Computed values

compound	case	method	remark	¹⁷O quadrupole coupling C_Q (eQV_zz/h) [MHz]
amorphous InGaZnO4 of low density (4.75 g/cm³)	O atom (bonded to 2 Ga and 1 Zn; to 1 In, 2 Ga and 1 Zn without the defect; 2.93 Å from the defect) at an O vacancy (charge 0; the missing O was bonded to 2 In and 1 Zn; nearest metals In at 2.1 Å, In at 2.2 Å, Zn at 2.5 Å, Zn at 2.8 Å and Zn at 3.6 Å)	HSE06 on r2SCAN geometries	such values missed their lab check; a learned potential made the glass	4.49